Simulation summary

- rhombohedral CsCrSe₂ (space group R3̄m, #166): GGA-PBEsol νH 0.255, isotropic aggregate VP 3.911 km s⁻¹, speed of sound (shear waves, polycrystal) 2.242 km s⁻¹, Debye characteristic temperature from elastic data 252.8 K
- L12 Cu3Au (space group Pm-3m): optB86b-vdW νH 0.353, isotropic aggregate VP 4.251 km s⁻¹, speed of sound (shear waves, polycrystal) 2.026 km s⁻¹, Debye characteristic temperature from elastic data 287.2 K; vs measured: Debye temperature = 285 K (calorimetric, low-temperature limit)